Computed values

Ge2Si3C3Sn2 (P3m1) by rev-vdW-DF2 -> lattice constant a 3.276 Å, lattice constant c 17.69 Å, density 5.080 g/cm³, mean distance to the nearest neighbour 2.125 Å
Al2PAs (Ima2) by r²SCAN (remark: doubtful: it includes the strain energy of another functional's geometry) -> energy relative to the P-4m2 order 0.788 meV/atom